Calculated properties

Q: What does r2SCAN+rVV10 give for t-ZrO2 (P42/nmc) (on a (001) polar-phase template at -1% epitaxial strain, each phase in its own minimum-energy orientation)?
A: The V/N_cation is 33.33 Å3 and the (σ_xx + σ_yy)/2 with z along the plane normal, tensile positive is -3.1 GPa.

Q: What does r2SCAN+rVV10 give for Hf0.5Zr0.5O2 in the tetragonal P42/nmc structure with Mg replacing 3.12% of the cations, charge-balanced by vacancies on 1.56% of the O sites (ε_xx = ε_yy = -3% referred to the polar phase's (001) plane, this phase's own lowest-energy orientation, one SQS realization, Zr16Hf15MgO63)?
A: The V/N_cation is 32.41 Å3 and the (σ_xx + σ_yy)/2 with z along the plane normal, tensile positive is -9.2 GPa.

Task: estimate the r2SCAN+rVV10 result for scandium- and tantalum-codoped ZrO2, space group Pbcn (No. 60), cation-site fractions 12.5% Sc and 12.5% Ta (no applied stress, one SQS realization with cell contents Zr24Sc4Ta4O64).
Answer: V/N_cation 36.37 Å3

Q: What does r2SCAN+rVV10 give for wurtzite AlN with 12.5% Li and 12.5% V on the cation sublattice (no applied stress, one SQS realization with cell contents Al36Li6V6N48)?
A: The V/N_cation is 21.13 Å3, the axial ratio is 1.575 and the average internal parameter u is 0.3911.

Q: What does r2SCAN+rVV10 give for In-doped layered hexagonal AlN (16.7% of cation sites, layers held flat) (ε_xx = ε_yy = +2% referred to the wurtzite phase's (0001) plane, one SQS realization, Al40In8N48)?
A: The V/N_cation is 20.49 Å3, the axial ratio is 1.397 and the (σ_xx + σ_yy)/2 with z along the plane normal, tensile positive is -17.7 GPa.

Task: estimate the r2SCAN+rVV10 result for ZB Al0.67Sc0.33N containing 16.7% gadolinium (cation basis) (no applied stress, one SQS realization with cell contents Al24Sc16Gd8N48).
Answer: V/N_cation 25.69 Å3

Q: What does r2SCAN+rVV10 give for Ga-doped layered hexagonal Al0.67Sc0.33N (8.33% of cation sites, layers held flat) (ε_xx = ε_yy = +2% referred to the wurtzite phase's (0001) plane, one SQS realization, Al28Sc16Ga4N48)?
A: The V/N_cation is 21.30 Å3, the axial ratio is 1.330 and the (σ_xx + σ_yy)/2 with z along the plane normal, tensile positive is -13.5 GPa.

Q: What does r2SCAN+rVV10 give for ZrO2 in the tetragonal P42/nmc structure with Gd replacing 6.25% of the cations, charge-balanced by vacancies on 1.56% of the O sites (ε_xx = ε_yy = -3% referred to the polar phase's (001) plane, this phase's own lowest-energy orientation, one SQS realization, Zr30Gd2O63)?
A: The V/N_cation is 33.06 Å3 and the (σ_xx + σ_yy)/2 with z along the plane normal, tensile positive is -8.9 GPa.

Q: What does r2SCAN+rVV10 give for wurtzite AlN with Lu on 8.33% of the cation sites ((0001) film at -1% biaxial strain, one quasi-random Al44Lu4N48 cell)?
A: The V/N_cation is 21.33 Å3, the axial ratio is 1.614, the average internal parameter u is 0.3809 and the (σ_xx + σ_yy)/2 with z along the plane normal, tensile positive is -4.5 GPa.

Q: What does r2SCAN+rVV10 give for Zr-doped antipolar orthorhombic HfO2 (Pbca, 75% cation substitution, dopants filling neighboring cation planes one after another, planes normal to the polar-phase b axis) (Zr24Hf8O64 supercell, cell shape and volume relaxed to zero stress)?
A: The V/N_cation is 33.45 Å3.

Task: estimate the r2SCAN+rVV10 result for Mg-doped wurtzite ZnO with Mg on 50% of cation sites, filling adjacent (0001) planes one after another (Zn24Mg24O48 supercell, cell shape and volume relaxed to zero stress).
Answer: V/N_cation 23.44 Å3, axial ratio 1.574 and average internal parameter u 0.3865

Task: estimate the r2SCAN+rVV10 result for wurtzite Al0.67Sc0.33N carrying Ti on the cation sublattice at 4.17% site occupancy and C on the anion sublattice at 4.17% site occupancy (stress-free, single Al30Sc16Ti2C2N46 special quasirandom structure, lowest-barrier path found without constraints for polarization reversal in 48 formula units).
Answer: volume per cation site (TS) 22.04 Å3, ratio of lattice constants c/a at the transition state 1.255 and computed energy gap (at the transition state) 1.45 eV

Q: What does r2SCAN+rVV10 give for layered hexagonal (held flat) ZnO with uncompensated vacancies on 4.17% of the O sites (Zn48O46 supercell, cell shape and volume relaxed to zero stress)?
A: The V/N_cation is 22.13 Å3 and the axial ratio is 1.318.

Q: What does r2SCAN+rVV10 give for magnesium-doped ZrO2 in the polar Pca2_1 phase, Mg on 3.12% of cation sites with compensating V_O on 1.56% of O sites ((001) film, biaxial strain ε = +2%, one quasi-random cation arrangement in a Zr31MgO63 cell)?
A: The V/N_cation is 34.87 Å3, the mean polar displacement of the anions from their fluorite sites is 0.247 Å and the (σ_xx + σ_yy)/2 with z along the plane normal, tensile positive is 7.6 GPa.

Q: What does r2SCAN+rVV10 give for La,W-codoped polar orthorhombic HfO2 (Pca2₁) with 12.5% La and 6.25% W on the cation sites (stress-free, single Hf26La4W2O64 special quasirandom structure, lowest-barrier path found without constraints for polarization reversal in 32 formula units) (remark: the saddle is unconfirmed)?
A: The volume per cation site (TS) is 36.05 Å3 and the computed energy gap (at the transition state) is 3.19 eV.

Task: estimate the r2SCAN+rVV10 result for Y+Nb co-substituted HfO2 with the tetragonal P42/nmc structure (cation-site fractions: 3.12% Y, 3.12% Nb) (no applied stress, one SQS realization with cell contents Hf30YNbO64).
Answer: V/N_cation 33.10 Å3

Q: What does r2SCAN+rVV10 give for HfO2 in the tetragonal P42/nmc structure with La replacing 6.25% of the cations, charge-balanced by vacancies on 1.56% of the O sites (ε_xx = ε_yy = -3% referred to the polar phase's (111) plane, this phase's own lowest-energy orientation, one SQS realization, Hf30La2O63) (remark: the tetragonal cell is distorted, and is tetragonal only on average)?
A: The V/N_cation is 33.19 Å3 and the (σ_xx + σ_yy)/2 with z along the plane normal, tensile positive is -5.0 GPa.

Q: What does r2SCAN+rVV10 give for scandium- and tantalum-codoped Hf0.5Zr0.5O2, space group Pbcn (No. 60), cation-site fractions 6.25% Sc and 6.25% Ta (no applied stress, one SQS realization with cell contents Hf14Zr14Sc2Ta2O64)?
A: The V/N_cation is 36.46 Å3.

Task: estimate the r2SCAN+rVV10 result for yttrium-doped ZrO2 in the polar Pca2_1 phase, Y on 6.25% of cation sites with compensating V_O on 1.56% of O sites ((111) epitaxial film, biaxial strain of +2%, alloy modelled by one Zr30Y2O63 SQS, spatially uniform switching where the spacer layers turn polar and the polar layers turn into spacers).
Answer: volume per cation site (TS) 34.80 Å3 and computed energy gap (at the transition state) 4.00 eV

Q: What does r2SCAN+rVV10 give for polar orthorhombic (Pca21) ZrO2 with Ti on 6.25% of the cation sites ((111) film at -3% biaxial strain, one quasi-random Zr30Ti2O64 cell, lowest unconstrained path found for polarization reversal in 32 formula units)?
A: The volume per cation site (TS) is 32.42 Å3 and the computed energy gap (at the transition state) is 3.53 eV.

Task: estimate the r2SCAN+rVV10 result for Y+Ta co-substituted HfO2 with the tetragonal P42/nmc structure (cation-site fractions: 6.25% Y, 6.25% Ta) (ε_xx = ε_yy = -2% referred to the polar phase's (001) plane, this phase's own lowest-energy orientation, one SQS realization, Hf28Y2Ta2O64) (remark: the tetragonal cell is distorted, and is tetragonal only on average).
Answer: V/N_cation 33.24 Å3 and (σ_xx + σ_yy)/2 with z along the plane normal, tensile positive -5.4 GPa

Q: What does r2SCAN+rVV10 give for orthorhombic Pca2_1 HfO2 with Y and Gd on 3.12% and 3.12% of the cation sites and compensating V_O on 1.56% of the O sites (stress-free, one Hf30YGdO63 SQS, homogeneous ferroelectric reversal along the tetragonal-mediated path) (remark: the tetragonal structure is distorted; 4f levels left out)?
A: The volume per cation site (TS) is 33.56 Å3 and the computed energy gap (at the transition state) is 4.32 eV.

Q: What does r2SCAN+rVV10 give for wurtzite Al0.67Sc0.33N carrying Mg on the cation sublattice at 2.08% site occupancy and O on the anion sublattice at 2.08% site occupancy (no applied stress, one SQS realization with cell contents Al31Sc16MgN47O)?
A: The V/N_cation is 23.06 Å3, the axial ratio is 1.527 and the average internal parameter u is 0.3960.

Task: estimate the r2SCAN+rVV10 result for HfO2 in the tetragonal P42/nmc structure with Gd replacing 6.25% of the cations, charge-balanced by vacancies on 1.56% of the O sites (ε_xx = ε_yy = +2% referred to the polar phase's (001) plane, this phase's own lowest-energy orientation, one SQS realization, Hf30Gd2O63) (remark: the tetragonal cell is distorted, and is tetragonal only on average).
Answer: V/N_cation 34.83 Å3 and (σ_xx + σ_yy)/2 with z along the plane normal, tensile positive 3.3 GPa

Q: What does r2SCAN+rVV10 give for wurtzite AlN with 4.17% Zn and 4.17% Ti on the cation sublattice (stress-free, single Al44Zn2Ti2N48 special quasirandom structure, lowest-barrier path found without constraints for polarization reversal in 48 formula units)?
A: The volume per cation site (TS) is 21.39 Å3, the ratio of lattice constants c/a at the transition state is 1.611 and the computed energy gap (at the transition state) is 2.92 eV.

Q: What does r2SCAN+rVV10 give for FE o-phase HfO2 (Pca2_1) containing substitutional Y (12.5% of cations, filling adjacent bc cation planes in turn) and compensating O vacancies (3.12% of O sites) (mechanically free, Hf28Y4O62 cell, lowest of the unconstrained pathways found for reversing the polarization of 32 formula units)?
A: The volume per cation site (TS) is 34.01 Å3 and the computed energy gap (at the transition state) is 4.53 eV.

Q: What does r2SCAN+rVV10 give for Yb:HfO2 in the antipolar Pbca phase, 18.8 cation% Yb, with compensating V_O on 4.69% of O sites (no applied stress, one SQS realization with cell contents Hf26Yb6O61) (remark: the antipolar phase is strongly distorted)?
A: The V/N_cation is 33.60 Å3.

Q: What does r2SCAN+rVV10 give for AlN, layered hexagonal structure, planar layers (constrained) (on a wurtzite-phase (0001) template at +1% epitaxial strain)?
A: The V/N_cation is 18.46 Å3, the axial ratio is 1.384 and the (σ_xx + σ_yy)/2 with z along the plane normal, tensile positive is -28.0 GPa.

Q: What does r2SCAN+rVV10 give for polar orthorhombic (Pca21) HfO2 with V on 12.5% of the cation sites and compensating vacancies on 3.12% of the cation sites (stress-free, one quasi-random Hf27V4O64 cell, lowest unconstrained path found for polarization reversal in 32 formula units)?
A: The volume per cation site (TS) is 33.96 Å3 and the computed energy gap (at the transition state) is 1.95 eV.

Task: estimate the r2SCAN+rVV10 result for ZB Al0.67Sc0.33N containing 4.17% lanthanum (cation basis) (no applied stress, one SQS realization with cell contents Al30Sc16La2N48).
Answer: V/N_cation 24.01 Å3

Task: estimate the r2SCAN+rVV10 result for HfO2 in space group Pca2₁ (No. 29) (+3% biaxial strain in the (011) plane of the film).
Answer: V/N_cation 34.37 Å3, mean polar displacement of the anions from their fluorite sites 0.249 Å and (σ_xx + σ_yy)/2 with z along the plane normal, tensile positive 9.9 GPa

Task: estimate the r2SCAN+rVV10 result for Zr-doped polar orthorhombic (Pca2_1) HfO2 with Zr on 50% of cation sites, the dopants filling adjacent cation planes normal to the polar phase's c axis in turn (mechanically free, Hf16Zr16O64 cell, lowest of the unconstrained pathways found for reversing the polarization of 32 formula units).
Answer: volume per cation site (TS) 33.20 Å3 and computed energy gap (at the transition state) 4.58 eV